Calculated properties

r2SCAN gives Mg7BeC16 (space group Immm) (middle pair) an E(pair) − E(isolated defects) of -0.280 eV.
r2SCAN gives Bi substituting for As in SC16 gallium arsenide (space group Pa-3) (1/16 substitution) a calculated E_gap (HOMO-LUMO) of 0.040 eV.
r²SCAN+D3(BJ)-ATM predicts that a neutral vacancy on the Sb sublattice in GaAlNSb (space group Cc) (40-atom supercell, elemental reference states) has an energy of formation of 2.4 eV.
PBEsol predicts that neutral interstitial O in Ga3N2P (space group R3) (simulation box of 24 atoms) has a calculated widest band gap in the vicinity of the Fermi level of 0.418 eV and a calculated E_gap (HOMO-LUMO) of 0.418 eV.